DFT results

| Formula | Theory | Remark | Result |
|---|---|---|---|
| rock-salt KF(100) on tetragonal RbAlF$_{4}$(001) | r2SCAN+rVV10 | - | work of separation per unit area 0.236 J/m^2; shortest distance across the interface 2.74 Å; interface dipole 0.482 eV |
| cubic NaCl(100) on stannite Ag$_{2}$ZnSnS$_{4}$(001) | r2SCAN+rVV10 | - | work of separation per unit area 0.429 J/m^2; shortest distance across the interface 2.98 Å; interface dipole -0.475 eV |
| fcc Al(111) on orthorhombic P$_{2}$O$_{5}$(100) | r2SCAN+rVV10 | this method failed a lab check: work of separation | work of separation per unit area 0.152 J/m^2 |
| trigonal Si$_{3}$N$_{4}$(10$\bar{1}$0) on cubic PbTiO$_{3}$(110) | r2SCAN+rVV10 | - | work of separation per unit area 3.27 J/m^2; shortest distance across the interface 1.65 Å; interface dipole 2.44 eV |
| Fm-3m RbF(100) on Cmc21 Bi2GeO5(100) | r2SCAN+rVV10 | - | work of separation per unit area 0.654 J/m^2; shortest distance across the interface 2.35 Å; interface dipole -2.83 eV |
| P-4m2 InGaAs2(100) [zincblende (110)] on F-43m InAs(110) | r2SCAN+rVV10 | - | work of separation per unit area 1.46 J/m^2; shortest distance across the interface 2.47 Å; interface dipole 0.186 eV |
| orthorhombic Y$_{3}$Ge$_{4}$(001) on tetragonal InGaSb$_{2}$(100) [zincblende (110)] | r2SCAN+rVV10 | this method failed a lab check: work of separation | work of separation per unit area 1.29 J/m^2 |
| hexagonal Co(0001) on hexagonal CrSb(0001) | r2SCAN+rVV10 | - | work of separation per unit area 2.54 J/m^2; shortest distance across the interface 2.52 Å; contact potential difference Φ(film) − Φ(substrate) 1.77 eV |
| cubic KZnF$_{3}$(100) on cubic SrTiO$_{3}$(100) | r2SCAN+rVV10 | - | work of separation per unit area 1.94 J/m^2; shortest distance across the interface 1.97 Å; interface dipole 1.61 eV |
| cubic CaS(100) on cubic MgSe(100), fit 2 | r2SCAN+rVV10 | - | work of separation per unit area 0.332 J/m^2; shortest distance across the interface 2.59 Å; interface dipole -0.623 eV |
| Fm-3m Pt(111) on P63/mmc Ti3Al(0001) | r2SCAN+rVV10 | - | work of separation per unit area 6.51 J/m^2; shortest distance across the interface 2.61 Å; contact potential difference Φ(film) − Φ(substrate) 1.38 eV |
| cubic ZnS(111)A on rhombohedral NaHoS$_{2}$(0001), fit 3 | r2SCAN+rVV10 | - | work of separation per unit area 0.891 J/m^2; shortest distance across the interface 2.49 Å; interface dipole 3.01 eV |
| body-centered tetragonal In(101) on tetragonal BaSrTi$_{2}$O$_{6}$(110) [perovskite (100)] | r2SCAN+rVV10 | this method failed a lab check: work of separation | work of separation per unit area 0.671 J/m^2 |
| cubic PtAl(110) on cubic BAs(110) | r2SCAN+rVV10 | this method failed a lab check: work of separation | work of separation per unit area 2.31 J/m^2 |
| body-centered tetragonal In(001) on tetragonal ZnF$_{2}$(100) | r2SCAN+rVV10 | this method failed a lab check: work of separation | work of separation per unit area 0.304 J/m^2 |
| hexagonal TaS$_{2}$(0001) on hexagonal Ta$_{2}$GaC(0001) | r2SCAN+rVV10 | - | work of separation per unit area 2.93 J/m^2; shortest distance across the interface 2.43 Å; contact potential difference Φ(film) − Φ(substrate) 0.983 eV |
| hexagonal Re(0001) on cubic LaS(100) | r2SCAN+rVV10 | - | work of separation per unit area 2.15 J/m^2; shortest distance across the interface 2.56 Å; contact potential difference Φ(film) − Φ(substrate) 2.87 eV |
| C2/c CaAl4O7(100) on C2/c CaGa4O7(100) | r2SCAN+rVV10 | - | work of separation per unit area 2.53 J/m^2; shortest distance across the interface 1.76 Å; interface dipole -0.100 eV |
| P4/nmm HfSiS(001) on R-3c Al2O3(0001), fit 2 | r2SCAN+rVV10 | this method failed a lab check: work of separation | work of separation per unit area 0.543 J/m^2 |
| zircon-type HfSiO$_{4}$(110) on orthorhombic Mg$_{2}$SiO$_{4}$(100) | r2SCAN+rVV10 | - | work of separation per unit area 0.671 J/m^2; shortest distance across the interface 1.98 Å; interface dipole 0.0546 eV |
| rhombohedral RbHoS$_{2}$(10$\bar{1}$4) on tetragonal AlInP$_{2}$(100) [zincblende (110)] | r2SCAN+rVV10 | - | work of separation per unit area 0.788 J/m^2; shortest distance across the interface 2.33 Å; interface dipole -1.82 eV |
| trigonal La$_{2}$O$_{3}$(01$\bar{1}$1) on trigonal Pr$_{2}$O$_{3}$(01$\bar{1}$1) | r2SCAN+rVV10 | - | work of separation per unit area 2.00 J/m^2; shortest distance across the interface 2.35 Å; interface dipole -0.163 eV |
| Fm-3m SrTe(100) on I4/mmm Ca4Sb2O(001) | r2SCAN+rVV10 | - | work of separation per unit area 0.985 J/m^2; shortest distance across the interface 3.11 Å; interface dipole -0.199 eV |
| P63/mmc Ru(10-10) on Fm-3m NaBr(100) | r2SCAN+rVV10 | this method failed a lab check: work of separation | work of separation per unit area 0.960 J/m^2 |